DFT results

* trigonal C4 Mo1 Si1 Ti2 (space group P3m1, #156): LAK (remark: doubtful: it includes the strain energy of another functional's geometry) energy of formation -0.06 eV per atom
* cubic Cu1 Ta2 W1 (space group Fm-3m, #225): SevenNet-0 (machine-learned potential) energy of formation 0.08 eV per atom
* orthorhombic Ni3 Pd3 Ti2 (space group C222, #21): OFR2 energy of formation -0.48 eV per atom
* rhombohedral Cu1 Ni1 Sr1 Zn1 (space group R3m, #160): r2SCAN+rVV10 energy of formation -0.14 eV per atom
* trigonal Ge1 Si1 Sn2 (space group P3m1, #156): DFT (r2SCAN) energy of formation 0.14 eV per atom
* Pb4SnSTe4 (space group R3m): PET-OMAD-S (machine-learned potential) energy of formation -0.38 eV per atom
* rhombohedral Ge1 Sb1 Sc2 (space group R-3m, #166): r2SCAN+rVV10 energy of formation -0.89 eV per atom
* rhombohedral F8 Ti1 Zr3 (space group R3m, #160): rVV10 energy of formation -2.97 eV per atom